First-principles data

DFT-HSE06 predicts that a thin film exposing the (110) face of Nb-Pd compound NbPd2 (thickness ≈ 9 Å, Ti substituted for the outermost Nb) has a calculated band gap of 0.00 eV.
DFT-r2SCAN predicts that the (110) Ag2GeHgS2Se2 surface (Fmm2, orthorhombic) (5.8 Å thick film) has a calculated band gap of 1.42 eV.
r²SCAN+D3(BJ) gives a sheet of Hf2S3Te (C2/m) (3 layers) a calculated band gap of 0.19 eV.
HSE06+D3 predicts that a 2D sheet of S7Se3Sn3Zr2 (Cm, monoclinic) (1L) has a calculated band gap of 1.70 eV.
DFT-HSE06 gives O5SbSrV (P-1, triclinic) a calculated band gap of 3.53 eV.
DFT-HSE06 predicts that the (11-20) surface of RbCaCO3F (P-6m2) (7.7 Å film) has a calculated band gap of 5.22 eV.
DFT-HSE06 gives the Au-Cu-Sn compound AuCu2Sn3 (R-3, rhombohedral) a calculated band gap of 0.00 eV.
DFT-HSE06 predicts that the barium platinum silicide Ba2PtSi (R3m, rhombohedral) has a calculated band gap of 0.00 eV.
HSEsol predicts that the (11-20) surface of MgAs2O6 (P-31m) (7.2 Å film) has a calculated band gap of 3.83 eV.
vdW-DF-cx gives a thin film exposing the (110) face of Ti-W-Ru compound Ti3WRu2 (slab thickness of about 9 Å) a calculated band gap of 0.00 eV.
DFT-HSE06 predicts that a thin film exposing the (100) face of yttrium copper silicide YCu2Si2 (slab thickness of about 8 Å) has a calculated band gap of 0.00 eV.
DFT-HSE06 gives the (100) surface of Ag-Zn-Al compound Ag3Zn4Al4 (P-1, triclinic) (9.4 Å thick film) a calculated band gap of 0.00 eV.
DFT-HSE06 predicts that the (11-20) surface of Cs3RbNa2As2 (P3m1) (8.1 Å film) has a calculated band gap of 0.29 eV.
HISS gives the Hf-Co-Au compound Hf2CoAu (P21/m, monoclinic) a calculated band gap of 0.00 eV.
HSE06+D3 gives Br4Sb4Se3Te (P3m1, trigonal) a calculated band gap of 1.41 eV.
DFT-r2SCAN predicts that Ca2IrAuIn4 (Pm) has a calculated band gap of 0.00 eV.
DFT-HSE06 gives the (100) surface of Ca-Sc-Ti-Pt compound CaScTiPt2 (I-4m2, tetragonal) (10.9 Å thick film) a calculated band gap of 0.00 eV.
DFT-r2SCAN gives a thin film exposing the (10-11) face of Mg-Pd-Ga compound MgPd6Ga8 (~12 Å thick, indexed on the ordered crystal's axes, outermost Ga replaced by In) a calculated band gap of 0.00 eV.
DFT-r2SCAN predicts that Mg2SSe8TeZn8 (C2, monoclinic) has a calculated band gap of 2.04 eV.
HSE12s predicts that the (10-10) surface of Lu-Rh-Sn compound LuRhSn (P-62m, hexagonal) (19.5 Å thick film) has a calculated band gap of 0.00 eV.
vdW-DF-C09 gives the (010) surface of mercury zinc sulfide HgZnS2 (Pmc21, orthorhombic) (13.8 Å thick film) a calculated band gap of 1.23 eV.
TASK gives a sheet of ScTe3 (Cmcm) (1 layer) a calculated band gap of 0.00 eV.
HSE06@PBE gives the (110) anatase HfO2 surface (4.2 Å thick film) a calculated band gap of 4.50 eV. Experimentally, HfO2 (phase not stated) has a band gap of 6.0 eV (gate oxide).
DFT-r2SCAN predicts that the (110) surface of Nb2Ru3In (P4/mmm) (6.7 Å film) has a calculated band gap of 0.00 eV.